Calculated properties

Formula & Space group & Case & Method & Remark & Result \\
\hline
hexagonal Zr$_{3}$PdPtNiAl$_{3}$ & P$\bar{6}$ & - & SCAN+rVV10 & - & density of states within about 0.2 eV of the Fermi level 0.354 states/eV per atom \\
Ti2N & P-3m1 & +3.6% shear strain between [11-20] and [1-100] & r2SCAN & - & density of states within about 0.2 eV of the Fermi level 0.929 states/eV per atom; mean Fermi velocity 2.370 10⁵ m/s; energy relative to the unstrained cell 7.825 meV/atom; shear stress 5.736 GPa \\
orthorhombic Hf$_{3}$TiCN$_{3}$ & Pmmm & - & LDA & - & density of states within about 0.2 eV of the Fermi level 0.355 states/eV per atom \\
ReInAl2 & I4/mmm & - & PBEsol+SOC & - & density of states within about 0.2 eV of the Fermi level 0.452 states/eV per atom \\
BaSi2 & P6/mmm & +0.5% uniaxial strain along [11-20] & r2SCAN & - & density of states within about 0.2 eV of the Fermi level 0.581 states/eV per atom; mean Fermi velocity 5.875 10⁵ m/s; energy relative to the unstrained cell 0.016 meV/atom; uniaxial stress, positive in tension 0.045 GPa \\
tetragonal ZrAgGa$_{2}$ & P4/mmm & under 6 GPa & rev-vdW-DF2 & - & density of states within about 0.2 eV of the Fermi level 0.349 states/eV per atom; mean Fermi velocity 6.340 10⁵ m/s \\
cubic YbPdAg$_{4}$ & F$\bar{4}$3m & using the YbPdCu$_{4}$ cell parameters & r2SCAN+SOC & doubtful & density of states within about 0.2 eV of the Fermi level 1.404 states/eV per atom \\
tetragonal Fe$_{3}$Ir$_{4}$Ga & P4/mmm & - & HISS & - & density of states within about 0.2 eV of the Fermi level 0.179 states/eV per atom; spin polarisation near the Fermi level -42.36 %; largest spin moment on one atom 3.739 μB \\
tetragonal IrCu$_{8}$ & I4/mmm & +1.5% [110] uniaxial strain & r2SCAN+rVV10 & - & density of states within about 0.2 eV of the Fermi level 0.438 states/eV per atom; energy relative to the unstrained cell 0.694 meV/atom; uniaxial stress, positive in tension 1.248 GPa \\
orthorhombic Ag$_{3}$InCu$_{2}$Sn$_{2}$ & Amm2 & - & HISS & doubtful: it relaxed to a cell whose proportions differ from the given one's by over 8% & density of states within about 0.2 eV of the Fermi level 0.214 states/eV per atom \\
cubic LuRu$_{3}$B & Pm$\bar{3}$m & - & r2SCAN & - & density of states within about 0.2 eV of the Fermi level 1.283 states/eV per atom \\
tetragonal ordered TaW$_{0.5}$Mo$_{0.5}$ & P4mm & - & WC & - & density of states within about 0.2 eV of the Fermi level 0.612 states/eV per atom; mean Fermi velocity 7.032 10⁵ m/s \\
trigonal Zr$_{3}$S$_{4}$Te$_{2}$ & P$\bar{3}$m1 & biaxial ε$_{∥}$ = -0.5%, (0001) plane & r2SCAN-L & - & density of states within about 0.2 eV of the Fermi level 0.231 states/eV per atom \\
hexagonal Zr$_{2}$TaB$_{6}$ & P6/mmm & - & LDA & - & density of states within about 0.2 eV of the Fermi level 0.195 states/eV per atom \\
rhombohedral YAuSTe & R$\bar{3}$m & using the LaAuSTe cell parameters & r2SCAN+D3(BJ) & - & density of states within about 0.2 eV of the Fermi level 0.021 states/eV per atom \\
hexagonal Ag$_{2}$Zn$_{4}$AlSi & P$\bar{6}$m2 & - & WC & - & density of states within about 0.2 eV of the Fermi level 0.305 states/eV per atom \\